{"compound": "Mo2Ta", "space_group": "P-3m1", "method": "DFT (r2SCAN)", "color coordinate L*": 80, "CIELAB a*": 1, "CIELAB yellow-blue coordinate b*": -1, "CIELAB chroma C*": 1}
{"compound": "Rh5Sc3", "space_group": "Cmmm", "method": "DFT (r2SCAN)", "color coordinate L*": 77, "CIELAB a*": 2, "CIELAB yellow-blue coordinate b*": 4, "CIELAB chroma C*": 4}
{"compound": "Hf3Mg5", "space_group": "P4/mmm", "method": "DFT (r2SCAN)", "color coordinate L*": 90, "CIELAB a*": 0.00, "CIELAB yellow-blue coordinate b*": 2, "CIELAB chroma C*": 2}
{"compound": "BiGePd5", "space_group": "P4/mmm", "method": "DFT (r2SCAN)", "color coordinate L*": 81, "CIELAB a*": 2, "CIELAB yellow-blue coordinate b*": 2, "CIELAB chroma C*": 3}
{"compound": "CaLa2Rh2", "space_group": "P4/mbm", "method": "DFT (r2SCAN)", "color coordinate L*": 78, "CIELAB a*": 1, "CIELAB yellow-blue coordinate b*": -3, "CIELAB chroma C*": 4}
{"compound": "AgAu6", "space_group": "P4/mmm", "method": "DFT (r2SCAN)", "color coordinate L*": 84, "CIELAB a*": 5, "CIELAB yellow-blue coordinate b*": 14, "CIELAB chroma C*": 15}
{"compound": "LaRhZn", "space_group": "P-62m", "method": "DFT (r2SCAN)", "color coordinate L*": 80, "CIELAB a*": -4, "CIELAB yellow-blue coordinate b*": 3, "CIELAB chroma C*": 5}
{"compound": "Co3FeTi4", "space_group": "P4/mmm", "method": "DFT (r2SCAN)", "color coordinate L*": 77, "CIELAB a*": -1, "CIELAB yellow-blue coordinate b*": 0.00, "CIELAB chroma C*": 1}
{"compound": "CrHfN2", "space_group": "R-3m", "method": "DFT (r2SCAN)", "color coordinate L*": 59, "CIELAB a*": -11, "CIELAB yellow-blue coordinate b*": 7, "CIELAB chroma C*": 13}
{"compound": "GeSc2Se", "space_group": "R-3m", "method": "DFT (r2SCAN)", "color coordinate L*": 70, "CIELAB a*": 2, "CIELAB yellow-blue coordinate b*": 3, "CIELAB chroma C*": 4}
{"compound": "Ti3IrN", "space_group": "Imma", "method": "DFT (r2SCAN)", "color coordinate L*": 73, "CIELAB a*": 5, "CIELAB yellow-blue coordinate b*": 2, "CIELAB chroma C*": 5}
{"compound": "FePt2Zr", "space_group": "I4/mmm", "method": "DFT (r2SCAN)", "color coordinate L*": 79, "CIELAB a*": 2, "CIELAB yellow-blue coordinate b*": 1, "CIELAB chroma C*": 2}